First-principles data

formula, case, functional, remark, result
α-cristobalite SiO2(101) slab bearing 4.9 single silanols (≡Si-OH) per square nanometer of surface, "band of the antisymmetric Si-Cl stretch of Cl bonded to Si (2 modes per cell) at the reacting site after the step O-H* + Si(nPr)Cl3 → O-SiCl3* + C3H8, 1.6 nm² supercell", r2SCAN+rVV10, not checked against measurements; the product may have lower forms, IIR per cell (E ⊥ surface) 1.2 km/mol
monoclinic hafnium(IV) oxide, "calcium substitutional on hafnium, charge -1, spin 1/2, about C1 symmetry, nucleus: O with 3 Hf at 2.04 to 2.19 Å, 2.74 Å from the atom with the most spin", DFT-HSE06, this charge is never the stable one, ¹⁷O principal hyperfine coupling constant (smallest in magnitude) -1.34 MHz; ¹⁷O A-tensor eigenvalue of intermediate magnitude -1.75 MHz; largest-magnitude principal value of the ¹⁷O hyperfine tensor -24.8 MHz; core-polarization contribution to the ¹⁷O isotropic hyperfine coupling constant 6.42 MHz